First-principles data

missing Si atom near the interface of SiO$_2$ on the polar faces of 4H-SiC, 6.4 Å into the 4H-SiC from interface 2, the C face, (000-1), of 4H-SiC against SiO2, at a site bonded to 4 C | HSE (remark: one site in one model; a metastable level; the defect moves or rebonds away from this site; a broken-symmetry spin state; this method missed its lab check; includes rebonding) | fixed-geometry 0 → -1 level above the valence-band edge of 4H-SiC 3.15 eV | lattice relaxation energy following the vertical 0 → -1 transition 1.06 eV | fixed-geometry -1 → 0 level above the valence-band edge of 4H-SiC 1.05 eV | lattice relaxation energy following the vertical -1 → 0 transition 1.04 eV | configuration coordinate displacement ΔQ for the 0/-1 transition 9.6 amu^½ Å
CH$_3$CCHC(CH$_3$)O adsorbed on the Al-terminated RuAl(100) surface | rev-vdW-DF2 | sum of net atomic Bader charges over the adsorbate -2.16 e | adsorption-induced work function shift Δφ for a surface area of 1.07 nm² per adsorbate 0.42 eV | largest harmonic frequency of the adsorbed species 3023 cm⁻¹
the reaction AlCl2I* → AlClI* + Cl* on Al/Sc-terminated Al3Sc(111) | rev-vdW-DF2 (remark: this method missed its lab check) | forward barrier E$_a$,fwd, referenced to the adsorbed reactant 0.30 eV | apparent activation barrier, referenced to the gas-phase reactant -1.88 eV
SiC in P6$_3$mc, substitutional S on the Si site at the (4,1) stacking fault on the (0001) plane, 4H polytype, Zhdanov numbers counted towards the Si face, charge 0 | r²SCAN (VASP) (remark: not checked against measurements; a lower structure may be missing) | ΔE$_{seg}$ = E(site nearest fault plane) − E(bulk cubic site) -0.130 eV
Cl_O defect in a-In-Ga-Zn-O with a cation ratio of In:Ga:Zn = 4:1:1, at an O site originally bonded to In at 2.12 Å, In at 2.15 Å, In at 2.17 Å, In at 2.20 Å, Fermi level at the conduction band minimum, against ½Cl2 and ½O2 | HSE06 (relaxed in HSE06) (remark: a learned potential made the glass; not checked against measurements; one site in one model) | E$_{form}$, charge state +1 2.05 eV
amorphous In-Ga-Zn oxide (In:Ga:Zn = 3:2:1), O atom (bonded to 2 In and 1 Ga; 2.78 Å from the defect) at an O vacancy holding two H (charge +2; as one H on metal and a hydroxyl; the missing O was bonded to 2 In, 1 Ga and 1 Zn; nearest metals Ga at 1.9 Å, Zn at 2.4 Å, In at 2.7 Å, In at 3.0 Å and In at 3.7 Å) | r²SCAN (remark: such values missed their lab check; a learned potential made the glass) | ¹⁷O C_Q 5.02 MHz | asymmetry parameter η of the electric field gradient tensor 0.20
Ir(CO)$_3$ on the Al/Ir-terminated (110) surface of IrAl | rev-vdW-DF2 | shortest Ir-Al distance (adsorbate Ir, surface Al) 2.41 Å | d$_{min}$(Ir_ads-Ir_surf) 2.82 Å | shortest C-Ir distance (adsorbate C, surface Ir) 2.06 Å | d$_{max}$(Ir-C) within the adsorbate 2.07 Å | d$_{max}$(C-O) within the adsorbate 1.18 Å
a-Al$_2$O$_3$ (7.2 OH/nm²), surface O atom (bonded to H and Al; level with the surface's top heavy atom; one of 2 alike) | r²SCAN+rVV10 (remark: one small patch, and a learned potential made the glass; the surface is metastable, as it has a lower form) | r(O-H) 0.95 Å | r(O-Al) 1.71 Å
a-InGaZnO$_4$, O atom (bonded to 1 Ga and 2 Zn; to 1 In, 1 Ga and 2 Zn without the defect; 3.16 Å from the defect) at interstitial H (charge +1; as a hydroxyl; nearest metals Zn at 2.3 Å, Ga at 2.5 Å, Zn at 2.6 Å, Ga at 2.7 Å and Zn at 3.4 Å) | r²SCAN (remark: not checked against measurements; a learned potential made the glass; without the cell's charged background, about 0.2 eV higher per unit of positive charge; with the core hole its sign may differ) | O 1s XPS binding energy shift (initial-state approximation) referenced to the mean of all O sites in the defect-free film 0.07 eV | ΔE$_B$(O 1s, initial state) with respect to the same site in the defect-free cell 0.01 eV
a bilayer of GaSe-type Ga2SSe (Se-Ga-Ga-S from the bottom) on H-MoTe2 in AbA CbbC stacking, sites lettered from the bottom, anions in capitals, strained to a common lattice | r²SCAN+rVV10 (remark: not checked against measurements) | energy relative to AbA BaaB stacking 15.59 meV per unit cell | van der Waals gap (distance between facing atomic planes) 3.522 Å | electrostatic potential of the top vacuum region relative to the bottom one -153.1 mV | in-plane rigid-layer mode frequency 11.1 cm⁻¹ | layer-breathing mode (LBM) frequency for rigid layers 23.3 cm⁻¹ | net electron gain of the top layer from the bottom layer -1.37 ×10¹² cm⁻²
O_i in a-In-Ga-Zn-O (In:Ga:Zn = 2:1:2), at a site where it rests at charge 0 as a peroxide ion, with O bonded to Zn at 1.99 Å, Zn at 2.05 Å, and O bonded to Ga at 2.10 Å, In at 2.24 Å, Zn at 2.25 Å | HISS (remark: a learned potential made the glass; not checked against measurements, and a related check on crystals missed; a single hole may be bound too weakly; one site in one model) | correlation energy U including structural relaxation -1.48 eV
the gas-phase dissociative ionization e⁻ + BMe2(NSi2H6) → BMe(NSi2H6)⁺ + CH3 + 2 e⁻ | r²SCAN-D4//ωB97X-D3(BJ) (remark: not checked against measurements) | thermochemical onset at 0 K 9.58 eV
[Fe(C$_4$H$_4$O$_6$)(H$_2$O)$_3$] in water, octahedral, quintet, ligand bound by 1 alcohol OH and 2 carboxyl O, protonated at alcohol O and coordinated alcohol O; ligand, in any protonation state: L-tartrate | ωB97M-V/SMD//B3LYP-D4 with 12 explicit outer waters | net intrinsic atomic orbital charge of the outer-sphere water molecules 0.18 e
bare (100)-oriented germanium surface with asymmetric dimers in a primitive (2×2) pattern, O atom (in ClMoO2; bonded to Mo) of the adsorbed product of the step MoO2Cl2 → MoO2Cl* + Cl*, coverage 0.78 per nm² | HSE06 ΔSCF on r²SCAN+rVV10 geometries (remark: its lab check passed, but had no case like this; the product may have lower forms; less sure, as electrons probably drifted into a level that the hole pulls down) | BE(O 1s) relative to E$_{vac}$ of the surface prior to adsorption (single-line experimental calibration) 535.50 eV
GaAl$_7$N$_8$ in Cm, As incorporated on the Ga sublattice, an ordered alloy | r²SCAN with HSE06 band edges (remark: a charge may not be stable; the host's gap may be too narrow) | E(0/−1) - E$_{VBM}$ 4.57 eV | E$_{CBM}$ - E(0/−1) 0.66 eV | E(−1/−2) - E$_{VBM}$ 4.63 eV | E$_{CBM}$ - E(−1/−2) 0.60 eV
CH3CC adsorbed on Si-terminated C49-TiSi2(021) (axes a < c < b) | RPBE//rev-vdW-DF2 (remark: the same calculation in rev-vdW-DF2 missed its lab check) | formation energy referenced to gas-phase CH$_4$ and H$_2$ 4.03 eV
amorphous SiO2 between Pt(111) electrodes, Pt atom (bonded to 9 Pt at 2.69 to 2.83 Å; in the electrode's outer plane) in a stack | r²SCAN (remark: one small model of the interface; the stack has a lower, rebuilt form) | Bader charge on Pt in the ground state -0.02 e
Ni in the symmetric tilt Σ3(111)/[1-10] GB of fcc Cu, one solute atom per 0.66 nm² | r²SCAN (remark: not checked against measurements) | free-surface segregation energy, ΔE$_{seg}$^FS, relative to substitutional solute in bulk Cu, for the lowest-energy site on either fracture surface (negative = segregation favored) 0.03 eV
Sb_6 on clean tetragonal W$_2$N(001) (β-Mo$_2$N structure), unreacted with the surface | GGA-PBEsol (remark: the same calculation in r2SCAN+rVV10 missed its lab check; the surface is metastable, as it has a lower form) | energy of the heaped or upright form less the flat-lying form 2.08 eV
organosilicate glass (SiCOH) with two methyl groups to three Si (modelled as Si27C18O45H54), one Cl2 molecule | rev-vdW-DF2 on r²SCAN+rVV10 geometries (remark: not checked against measurements; the glass is a bond-switching model; for the intact gas, which may also react with the glass) | dissolution energy at the most favourable site (referenced to the free gas, negative for binding, 5-cell median) -0.41 eV
HCHO adsorbed at the bare (-111) face of monoclinic HfO$_2$, coverage 0.76 per nm², intact | r²SCAN+rVV10 (remark: a bond of the surface opens) | adsorption energy E$_{ads}$ (negative = exothermic) -1.94 eV
amorphous SiO2 with 4.1 Si-CH3 per nm², Cl atom (in BCl2; bonded to B; one of 2 alike) of reacted BCl3 (split into CH3BCl2 (with CH3 from the slab, with no bond to the surface) and Cl (on Si)), coverage 0.69 per nm² | r²SCAN on r²SCAN+rVV10 geometries (remark: one small patch, and a learned potential made the glass; other products may be lower) | Bader charge on Cl in the ground state -0.71 e | final-state Bader charge of Cl, including the core-hole charge 0.06 e | Bader electrons gained by the adsorbate upon core-hole creation (overestimates the charge transfer) 0.21 | range of initial-state Cl 2p3/2 core-level shifts among like atoms (max − min) 0.05 eV
an isolated pair of neutral S and Re atoms, lowest electronic state found, spin-unrestricted | scalar-relativistic r²SCAN | spin-squared expectation value ⟨S²⟩ at 0.25 Å 0.76 | spin-squared expectation value ⟨S²⟩ at 0.3 Å 3.76 | spin-squared expectation value ⟨S²⟩ at 0.35 Å 3.75 | spin-squared expectation value ⟨S²⟩ at 0.4 Å 0.76 | spin-squared expectation value ⟨S²⟩ at 0.45 Å 0.76 | spin-squared expectation value ⟨S²⟩ at 0.5 Å 0.76
F_i in a stack of amorphous HfO$_2$ between W(110) electrodes at 6.2 excess O per square nanometre, 2.2 Å from the electrode's outer plane at interface 1, 8.8×10¹³ per cm² | GGA-PBEsol (remark: one site in one model; not checked against measurements) | E^f at E$_F$ of the metal electrode, vs. F$_2$ molecules -3.92 eV
AlN(10-10), with one OH on each top Al and one H on each top N, after adsorbing 4.3 HF per nm², removal of one surface atom as AlF3(g), 0.93 nm² cell | HSE06//r²SCAN+rVV10 (remark: not checked against measurements; a rebuilt layer, which a real surface needn't reach; an upper bound; the starting surface has a lower form) | minimum removal energy over the sites sampled, any ligands coming from the surface 3.63 eV
BN in F-43m, interstitial Mo | HSE (remark: a lower state may be missing; not converged with the cell's size; less sure for a partly filled d or f shell; a charge may not be stable; the host's gap may be too narrow; this method missed its lab check) | E(+2/+1) - E$_{VBM}$ 1.70 eV | E$_{CBM}$ - E(+2/+1) 4.09 eV
gaseous WSCl2, name: dichlorosulfidotungsten | ωB97M-V//ωB97X-D3(BJ) (remark: a ground state's spin is unsure) | W 5d contribution to the orbital occupied by the extra electron at the optimized anion geometry 72 % | W 6s contribution to the orbital occupied by the extra electron at the optimized anion geometry 26 % | rms radius of the added electron's orbital at the anion equilibrium geometry 1.6 Å
amorphous oxide with a metal composition of In:Ga:Zn = 1:3:2, O atom (bonded to 1 In and 3 Zn at 2.02 to 2.04 Å), defect-free, quenched sample 7 | LAK on r²SCAN geometries (remark: such values missed their lab check; a learned potential made the glass) | ¹⁷O C_Q -2.19 MHz
non-crystalline TiO$_2$ with 4.1 OH groups per square nanometre and Ru(EtCp) grafted onto O by reaction of 1,1′-diethylruthenocene with a surface O-H group (EtCpH eliminated), reaction Ru(EtCp)* + H2 → RuH* + EtCpH, 1.46 nm² cell, gas at 10 Pa | transition-state theory on HSE06-D3(BJ)//r²SCAN+rVV10 (remark: not checked against measurements; a lower path may exist; includes a rearrangement of the surface; one patch of a glass that a learned potential made; the adsorbed molecule has a nearly broken bond; the saddle may be that of another motion; with estimated vibrations) | base-10 logarithm of the unimolecular rate constant from the adsorbed state in s⁻¹ at 250 °C -26.0
initially clean Si(100)-p(2×2) with buckled dimers after adsorption of 16.9 F atoms per nm², reaction HF(g) → F(surface) + 1/2 H2(g), 1.18 nm² cell | r²SCAN+rVV10 (remark: this method missed its lab check on metals; a rebuilt layer, which a real surface needn't reach) | mean energy change of the reaction on going from zero to this coverage -1.70 eV
an O vacancy in amorphous In-Ga oxide (In:Ga = 2:1), 180-atom sample no. 1 | HSE (remark: a learned potential made the glass; not checked against measurements; the RPA puts such levels lower in energy) | (+2/0) charge transition level below the conduction band minimum, between the most stable site of each charge state -0.51 eV
Pt in Fm-3m, freestanding nanowire (growth direction [100], diameter 0.63 nm), 8 atoms per repeat, 300 K, current along the wire | RPBE on rescaled PBEsol geometries (remark: not checked against measurements) | ballistic conductance 3.28 G₀ | conductance per unit cross-section in the ballistic limit 0.798 ×10¹⁵ S/m² | (G$_{bal}$/A)/(G$_{bal}$/A)_bulk 0.388 | ratio of electrical conductivity to that of the bulk for a common constant relaxation time 0.212